DFT results

bare Cu(111) vs. a-HfO₂ (6.7 OH/nm²), initial uptake of HfI4 after the inhibitor acetylacetone (enol) (100 Pa; a full layer wherever it stays), precursor at 10 Pa | transition-state theory on optB88-vdW//r²SCAN+rVV10 (no better than guessing on published processes) (remark: r2SCAN+rVV10 missed its lab check on sticking probabilities; first steps on ideal surfaces, not a film's selectivity; one patch of a glass that a learned potential made; this approach missed its lab check on selectivity; uptake on Cu(111) is rough; uptake on HfO2 is rough) | log10[uptake rate on Cu(111) / uptake rate on HfO₂] at 150 °C 10.2 | log10[uptake rate on Cu(111) / uptake rate on HfO₂] at 250 °C 9.3 | log10[uptake rate on Cu(111) / uptake rate on HfO₂] at 350 °C 7.8